Calculated properties

| compound | case | theory | remark | formation energy at the most stable site in charge state +1 [eV] | formation energy at the most stable site in charge state -1 (hydride only at charge -1) [eV] | minimum formation energy across sites in the -1 charge state (O–H configuration with two electrons trapped nearby) [eV] |
|---|---|---|---|---|---|---|
| H_i in low-density a-InGaZnO4 (ρ = 5.24 g/cm³) | number of atoms: 168, sample index: 2, Fermi level: CBM, reference: ½H2 | HSE06 (relaxed in HSE06) | a learned potential made the glass; not checked against measurements | -0.70 | 0.62 | 0.00 |